DFT-LDA predicts that GaBP2 (P-4m2) (remark: doubtful: the gap is so narrow that the bands may be inverted) has a m_e* of 0.25 m0.
PBE+D3(BJ) gives K2ICl (P4/mmm) a m_e* of 0.39 m0.
DFT (PBEsol) gives calcite CaCO3 (R-3c) (+3% uniaxial strain along [0001], other dimensions held) (remark: doubtful) a m_e* of 1.70 m0.
Experimentally, unstrained SiC (zincblende, F-43m) has an electron mass of 0.31 m_e. GFN1-xTB (tight binding) gives β-carborundum (+1.8% shear deformation between [001] and [110]) (remark: doubtful) a m_e* of 0.43 m0.
DFT (PBE) gives O3-ScNaO2 (R-3m) a m_e* of 1.14 m0.
TASK predicts that beryllium telluride (F-43m) (uniaxial [111] strain of -0.5%) has a m_e* of 0.35 m0.
In experiments on unstrained InP (F-43m), the electron mass is 0.077 m_e (at Γ). DFT-LDA gives cubic indium monophosphide (F-43m) ((001) in-plane biaxial strain of +1.5%, no out-of-plane cell relaxation) (remark: doubtful: the gap is so narrow that the bands may be inverted) a m_e* of 0.02 m0.
DFT (PBE) gives LiPN2 (I-42d) a m_e* of 0.45 m0.
DFT (PBEsol) gives T2-Al2MgC2 (+1.6% isotropic strain within the (11-20) plane) a m_e* of 0.36 m0.
PBE+D3 predicts that 2H-SnS2 (P-3m1) has a m_e* of 0.43 m0.
r2SCAN meta-GGA predicts that mercury gallium telluride (I-4) (constrained to the HgIn2Te4 lattice) has a m_e* of 0.11 m0.
PBE+D3 gives antifluorite dipotassium telluride (-2% isotropic strain within the (001) plane) a m_e* of 0.30 m0.